a-In–Ga–Zn–O with cation ratio In:Ga:Zn = 2:3:1, O atom (of a hydroxyl; neighbours Ga at 1.91 Å (which has 4 O), In at 2.29 Å (6 O), In at 2.52 Å (4 O); H at 0.997 Å; 1.0 Å from the defect) at interstitial H (charge -1; as a hydroxyl; nearest metals Ga at 2.3 Å, Ga at 2.3 Å, Ga at 2.7 Å, In at 2.8 Å and In at 2.9 Å) by LAK ΔSCF on r2SCAN geometries (remark: a learned potential made the glass; metals trap two of the electrons, and in HSE06 such forms are almost never as stable as charge +1; without the cell's charged background, about 0.2 eV higher per unit of positive charge) → O 1s core-level shift (CLS) from the mean O binding energy in the pristine film 1.92 eV
amorphous HfO₂ film on amorphous InGa₃Zn₂O₈, O atom (bonded to 1 H at 0.97 Å and 2 Ga at 1.91 to 1.98 Å; bonded to the added H; 3.5 Å into the amorphous InGa3Zn2O8 from the interface) at an O vacancy with added 2 H (charge +2; 5.9 Å into the amorphous InGa3Zn2O8 from the interface) in a stack by PBEsol ΔSCF on HSE06 geometries (remark: atoms' shifts narrowly missed their lab check; one small model of the interface; includes a wider rearrangement of the stack; atoms move off their sites; the passivant doesn't stay bonded at the defect) → O 1s binding energy shift relative to the average inside the defect-free amorphous InGa₃Zn₂O₈ 1.36 eV, O 1s core-level shift in the initial-state approximation, relative to the average for atoms inside the amorphous InGa₃Zn₂O₈ in the absence of the defect 0.62 eV, O 1s final-state shift, referenced to the mean peak position in the interior of the pristine amorphous InGa₃Zn₂O₈ 0.74 eV
SiO2 on Si(001) under 1.5% biaxial tension, O atom (bonded to 2 Si at 1.60 to 1.62 Å with an angle of 149°; 4.3 Å from the defect's centre; 4.2 Å into the amorphous SiO2 from the other interface) at interstitial H (charge -1; 5.3 Å into the amorphous SiO2 from the interface) in a stack by PBEsol ΔSCF on HSE06 geometries (remark: atoms' shifts narrowly missed their lab check; one small model of the interface) → O 1s binding energy shift relative to the average inside the defect-free amorphous SiO₂ -0.76 eV, O 1s core-level shift in the initial-state approximation, relative to the average for atoms inside the amorphous SiO₂ in the absence of the defect -0.61 eV, O 1s final-state shift, referenced to the mean peak position in the interior of the pristine amorphous SiO₂ -0.15 eV
alpha-quartz GeO₂ (P3₁21), hydrogen in an interstitial position next to an aluminum dopant on a germanium site, charge 0, atom: O with 1 Ge at 1.71 Å and 1 Al at 1.73 Å, 1.7 Å from the defect by HSE06 ΔSCF on r2SCAN geometries (remark: such values missed their lab check) → O 1s core-level shift relative to the perfect crystal -0.89 eV
β-Ga₂O₃, interstitial oxygen next to a titanium dopant on a gallium site, charge -1, on the Ga site with 6 O at 1.94 to 2.07 Å, atom: O with 1 Ti at 1.91 Å, 2 Ga at 1.93 Å and 4 O at 2.22 to 2.48 Å, part of the defect by r2SCAN ΔSCF (remark: such values missed their lab check) → O 1s BE shift referenced to the mean over O sites in the pristine host -2.04 eV, O 1s BE shift due to initial-state effects, relative to the pristine bulk value averaged over O sites -1.67 eV, final-state term of the O 1s CLS (referenced to the mean of all O sites in the defect-free bulk) -0.37 eV
a-In–Ga–Zn–O with cation ratio In:Ga:Zn = 2:1:3, O atom (neighbours Ga at 1.86 Å (which has 4 O), Zn at 1.96 Å (4 O), Zn at 2.05 Å (4 O), In at 2.26 Å (6 O)), defect-free, quenched sample 3 by LAK ΔSCF on r2SCAN geometries (remark: not checked against measurements; a learned potential made the glass) → O 1s core-level shift (CLS) from the mean O binding energy in the pristine film 0.60 eV
a-HfO₂/ML-WS₂, O atom (bonded to 3 Hf at 2.09 to 2.18 Å; 1.1 Å from the defect's centre; 1.9 Å into the amorphous HfO2 from the interface) at an O vacancy (charge +2; 1.1 Å into the amorphous HfO2 from the interface) in a stack by r2SCAN ΔSCF on HSE06+D3(BJ) geometries (remark: atoms' shifts narrowly missed their lab check; one small model of the interface; atoms move off their sites; the defect has rebonded away from its first site) → O 1s binding energy shift relative to the average inside the defect-free amorphous HfO₂ 0.44 eV
fluorinated m-HfO₂(1̄11) slab with 18.3 F atoms per nm² of surface, O atom (bonded to C and Al, and to Hf of the surface) of intact adsorbed AlMe2(OiPr), coverage 0.76 per nm² by PBEsol ΔSCF on r2SCAN+rVV10 geometries (remark: not checked against measurements; the surface is metastable, as it has a lower form; a bond of the surface opens) → O 1s core-level shift (CLS) referenced to the O with bonded neighbors C and Al in the free Me2Al(OiPr) molecule 2.31 eV
HfZrO4 (Pc), La on Zr's site next to Ti on Hf's site, polar orthorhombic phase, Hf and Zr in alternate (001) planes, charge -1, atom: O with 1 Ti at 1.85 Å, 1 Zr at 2.11 Å and 1 La at 2.25 Å, 1.9 Å from the defect by r2SCAN ΔSCF (remark: such values missed their lab check) → ΔE_B(O 1s) relative to the same site in the perfect lattice -0.31 eV, O 1s BE shift referenced to the mean over O sites in the pristine host -0.53 eV, initial-state component of the oxygen 1s XPS chemical shift, referenced to the same crystallographic site in the defect-free host -0.12 eV, final-state relaxation contribution to the O 1s BE shift from the perfect-lattice value at the same site -0.19 eV
HfO₂ on Si(001) with an interfacial SiO₂ layer, O atom (bonded to 2 Si at 1.60 to 1.63 Å with an angle of 136°; 4.9 Å from the defect's centre; 1.7 Å into the amorphous SiO2 from the SiO2/HfO2 interface nearest the channel's upper face) at an O vacancy (charge 0; 0.1 Å into the amorphous HfO2 from the SiO2/HfO2 interface nearest the channel's upper face) in a stack by HSE06 ΔSCF (remark: atoms' shifts narrowly missed their lab check; one small model of the interface; includes a wider rearrangement of the stack; atoms move off their sites) → change in the same atom's O 1s binding energy on introducing the defect -0.04 eV
amorphous ZrO₂ film on amorphous Al₂O₃, O atom (bonded to 3 Zr at 2.12 to 2.21 Å; 1.9 Å from the defect's centre; 3.3 Å into the amorphous ZrO2 from the interface) at an O vacancy (charge 0; 4.2 Å into the amorphous ZrO2 from the interface) in a stack by HSE06 ΔSCF (remark: atoms' shifts narrowly missed their lab check; one small model of the interface; includes a wider rearrangement of the stack) → O 1s binding energy shift relative to the average inside the defect-free amorphous ZrO₂ -0.68 eV
Si(110), with one H on each top Si atom, O atom (in C5H3F6O2; bonded to C, and to Si of the surface; accepting an H bond from O) of reacted hexafluoroacetylacetone (enol) (turned into C5H3F6O2 (with H from the slab, on Si)), coverage 0.80 per nm² by HSE06 ΔSCF on r2SCAN+rVV10 geometries (remark: not checked against measurements; other products may be lower) → O 1s CLBE shift referenced to the O bonded to C in the free Hhfac molecule -2.06 eV
model 2 of the amorphous SiO₂/amorphous InGaZnO₄ heterostructure, O atom (bonded to 1 H at 0.98 Å, 1 In at 2.06 Å and 1 Ga at 2.12 Å; bonded to the added H; 1.6 Å into the amorphous InGaZnO4 from the interface) at a Ga vacancy with added H (charge +2; spin moment 2 μB; 2.2 Å into the amorphous InGaZnO4 from the interface) in a stack by HSE06 ΔSCF (remark: atoms' shifts narrowly missed their lab check; one small model of the interface; the mean of any spin-split line; includes a wider rearrangement of the stack; atoms move off their sites) → change in the same atom's O 1s binding energy on introducing the defect 1.77 eV
bare hexagonal La₂O₃(0001) surface, O atom (in C5H7O2; bonded to C, and to 2 La of the surface) of reacted acetylacetone (enol) (split into C5H7O2 (on La) and H (on O)), coverage 0.83 per nm² by PBEsol ΔSCF on r2SCAN+rVV10 geometries (remark: not checked against measurements; other products may be lower; a little less sure, as it converged slowly) → O 1s core-electron binding energy (CEBE) shift referenced to O attached to C in an isolated Hacac molecule -1.14 eV
adsorbate-free W(110), O atom (bonded to C) of intact adsorbed tricarbonyl(1,3-cyclohexadiene)ruthenium, coverage 0.88 per nm² by r2SCAN ΔSCF on r2SCAN+rVV10 geometries (remark: not checked against measurements; partly dissociated, with a bond stretched by over 18%; a charge-transfer final state, so the main line may lie higher) → core-level O 1s binding-energy shift (relative to O bonded to C in gaseous Ru(chd)(CO)3, after adding the adsorbate-free surface's work function) -1.71 eV, final-state (screening) part of the O 1s shift (relative to O bonded to C in gaseous Ru(chd)(CO)3, after adding the adsorbate-free surface's work function) -2.10 eV
amorphous Al₂O₃ film on amorphous InGa₃Zn₂O₈, O atom (bonded to 2 Al at 1.76 to 1.86 Å and 1 Ga at 1.83 Å; 3.3 Å from the defect's centre; 0.1 Å into the amorphous Al2O3 from the interface) at an O vacancy with added NH (charge 0; 0.6 Å into the amorphous Al2O3 from the interface) in a stack by PBEsol ΔSCF on HSE06 geometries (remark: atoms' shifts narrowly missed their lab check; one small model of the interface; includes a wider rearrangement of the stack) → change in the same atom's O 1s binding energy on introducing the defect 0.44 eV, initial-state component of the O 1s CLS vs. the same atom in the defect-free cell 0.57 eV, final-state contribution to the O 1s core-level shift relative to the same atom without the defect -0.13 eV